[MACE-MPA-0 (machine-learned potential)] tetragonal GeZrO4 in P4/nbm, No. 125: Hill shear modulus = 70.96 GPa, Young's modulus (Voigt–Reuss–Hill average) = 192.1 GPa, Poisson's ratio from the Hill-averaged bulk and shear moduli = 0.354, v_L (polycrystal) = 7.309 km s⁻¹, transverse wave speed c_T in a polycrystalline solid = 3.476 km s⁻¹, Θ_D (elastic) = 527.7 K
[MACE-MPA-0+D3(BJ) (machine-learned potential)] HgZnS2 in R3m: Hill shear modulus = 20.38 GPa, Young's modulus (Voigt–Reuss–Hill average) = 55.38 GPa, C11 = 95.57 GPa, C12 = 48.01 GPa, C13 = 45.34 GPa, C33 = 121.0 GPa
[GFN1-xTB (tight binding)] zinc-blende Si0.5Ge0.5: Hill shear modulus = 39.20 GPa, Young's modulus (Voigt–Reuss–Hill average) = 100.4 GPa, C11 = 114.5 GPa, C12 = 57.29 GPa, C44 = 48.39 GPa
[PET-OMat-S (machine-learned potential)] orthorhombic Ga2Cr3Nb3 in Pmm2, No. 25: Hill shear modulus = 72.19 GPa, Young's modulus (Voigt–Reuss–Hill average) = 188.2 GPa
[PET-OMat-S (machine-learned potential)] orthorhombic ordered AlAs0.5Sb0.5 in Pmn21, No. 31: Hill shear modulus = 33.70 GPa, Young's modulus (Voigt–Reuss–Hill average) = 84.44 GPa, Poisson's ratio from the Hill-averaged bulk and shear moduli = 0.253, theoretical Vickers hardness (H_v, empirical model) = 5.089 GPa, v_L (polycrystal) = 5.111 km s⁻¹, transverse wave speed c_T in a polycrystalline solid = 2.939 km s⁻¹
[PET-OMAD-S (machine-learned potential)] CdHgTe2 in P3m1: Hill shear modulus = 11.60 GPa, Young's modulus (Voigt–Reuss–Hill average) = 31.68 GPa, C11 = 56.08 GPa, C12 = 35.06 GPa, C13 = 26.70 GPa, C33 = 66.08 GPa
[DFT (PBE)] Ga2Al2SbAs3 in R3m: Hill shear modulus = 35.96 GPa, Young's modulus (Voigt–Reuss–Hill average) = 89.56 GPa, C11 = 112.1 GPa, C12 = 35.95 GPa, C13 = 27.59 GPa, C33 = 121.0 GPa
[PET-OMat-S (machine-learned potential)] hexagonal close-packed Ir: Hill shear modulus = 121.7 GPa, Young's modulus (Voigt–Reuss–Hill average) = 325.6 GPa, total energy with respect to the face-centered cubic phase = 80.99 meV atom⁻¹ [measured: Ir (Fm-3m): shear modulus = 214 GPa, Young's modulus = 530 GPa]